Compound & Symmetry & System & Functional & Work function [eV] \\
\hline
tetragonal Ga2 Mo2 Ti1 & P4/mbm & (100) slab, 6.7 Å film & DFT (r2SCAN) & 4.28 \\